[r2SCAN] tetragonal CuPdNi2N (P4/mmm): formation energy from the elements = 0.00 eV atom⁻¹